Computed values

## RuCo (space group P2/m), (001) surface, 12.7 Å film
DFT-PBE results
mean nearest-neighbour distance: 2.518 Å
extent of the slab's atomic coordinates along the surface normal: 10.58 Å
min. internuclear distance: 2.475 Å

## pyrite-type palladium diarsenide, (001) face, 9.0 Å film
DFT (r2SCAN) results
mean nearest-neighbour distance: 2.445 Å
extent of the slab's atomic coordinates along the surface normal: 7.184 Å
min. internuclear distance: 2.426 Å